Simulation summary

| Crystal | Space group | Case | lab value | Theory | Remark | Average electron effective mass [m₀] |
|---|---|---|---|---|---|---|
| PbBi2Te2Se2 | P2/m | -3% uniaxial strain along [100] | - | revTPSS | doubtful: the gap is so narrow that the bands may be inverted | 0.26 |
| BiSb3SeTe5 | - | atomically thin sheet, +2% in-plane uniaxial strain perpendicular to the shortest lattice vector | - | r2SCAN | - | 0.12 |
| orthorhombic ordered Li4Sn0.5Ge0.5O4 | Amm2 | - | - | PBEsol+D3(BJ) | - | 0.58 |
| triclinic CuAgSb2O4 | P1 | - | - | r2SCAN | - | 0.66 |
| Ba2SrTi3O9 | Cm | - | - | vdW-DF-C09 | - | 0.70 |
| AuAlS2 | I-42d | - | - | LDA | - | 0.14 |
| orthorhombic Cs3SbO4 | Imm2 | - | - | BEEF-vdW | - | 0.46 |
| 2H-Si | - | - | Si (phase not stated): electron mass = 0.19 m_e (smallest effective mass) | PBEsol | doubtful: the gap is so narrow that the bands may be inverted | 0.27 |
| InTaO4 | Cmcm | - | - | PBEsol | - | 0.58 |
| Ge2PbS3 | P-3m1 | - | - | LAK | - | 0.18 |
| Sn2GeSi5 | Ima2 | - | - | MS1 | - | 0.19 |
| anti-K2NiF4-type Ca4Bi2O | - | +3.6% shear deformation between [001] and [100] | - | PBEsol | - | 0.20 |
| cubic Hf3N4 | I-43d | uniaxially strained by -1.2% along [111] | - | MGGAC | - | 0.40 |
| rhombohedral Ag3NbS3Te | R3m | - | - | TASK | - | 1.64 |
| rhombohedral C3H12AlN | R3m | +2.4% isotropic strain within the (11-20) plane | - | HSE06+D3 | - | 1.55 |
| Ge2O3 | R-3 | - | - | r2SCAN+rVV10 | - | 1.20 |